r²SCAN gives a (110) slab of LiMg2RhF8 (lithium magnesium rhodium fluoride) (P-421m) a surface formation energy of 0.83 J m-2.

r²SCAN predicts that a (100) slab of K2HgSiO4 (I-4) has an E_vac − E_VBM of 5.58 eV.

r²SCAN predicts that CsMg4Ga5Te12 (cesium magnesium gallium telluride) (P1) has a bulk elastic modulus of 25 GPa.

r²SCAN gives LaNb3O6 (lanthanum niobium oxide) (P6322) a G-modulus of 92 GPa and a Young's modulus of elasticity of 232 GPa.